Task: estimate the PBEsol result for Mo3VSe4Te4 (Pm) (uniaxially strained by -3% along [010]).
Answer: theoretical E_gap 0.00 eV

Q: What does HSE06 give for Nb3C2 (P4/mbm)?
A: The theoretical E_gap is 0.00 eV.

Task: estimate the HSE06 result for Hf3IrPdIn3 (P-6).
Answer: theoretical E_gap 0.00 eV

Q: What does HSE06 give for TiWMoSe6 (P3m1)?
A: The theoretical E_gap is 0.00 eV.

Q: What does r2SCANh give for Ag2HgGeS4 (I-42m)?
A: The theoretical E_gap is 1.17 eV.

Task: estimate the HSE06 result for ordered Y3Sc0.5Al0.5N4 (P2/m).
Answer: theoretical E_gap 1.16 eV

Task: estimate the HSE06 result for Ba2CaS3 (P-3m1).
Answer: theoretical E_gap 3.07 eV

Task: estimate the HSE06 result for URhGa5 (P4/mmm) (uniaxially strained by +2.4% along [100], zero transverse strain).
Answer: theoretical E_gap 0.00 eV